Simulation summary

TaAu2Cu, film, in (110) orientation,, thickness ≈ 8 Å, Ag substituted for the outermost Au by HISS+SOC -> calculated band gap 0.0 eV
LaY5As6 (C2/m), (010) surface, 12.3 Å film by HSE -> work function 3.9 eV
stannite-type Cu2ZnSnS4, Ta-for-Sn substitution, 1 of 4 replaced by r²SCAN (remark: doubtful: the moment doesn't fit the electron count, so bands are partly filled on this k-mesh) -> net spin moment of the cell 0.715 μB, largest spin moment on one atom 0.410 μB
cubic La2O3, Pb-for-La substitution (site 1 of 2), 1 of 16 replaced by TASK -> net spin moment of the cell 0.999 μB, largest spin moment on one atom 0.237 μB
Y2Ir3AuSi4 (C222, No. 21), neutral antisite Si on the Au sublattice, 40-atom supercell by GGA-PBEsol -> mean outward shift of the defect site's first shell of neighbours -0.050 Å, largest shift of a host atom 0.050 Å
(001)-oriented USb surface (Fm-3m, No. 225), film 18.3 angstroms in thickness by LDA -> density of states within about 0.2 eV of the Fermi level 3.761 states/eV per atom, spin polarisation near the Fermi level 84.13 %, largest spin moment on one atom 2.226 μB
(100)-oriented Mg2CuInS4 surface (I-42m, No. 121), film 8.4 angstroms in thickness by r²SCAN+D4 -> ionization potential 5.2 eV
(100)-oriented Ta6Nb5 surface (C2/m, No. 12), film 5.9 angstroms in thickness by HISS -> work function 3.5 eV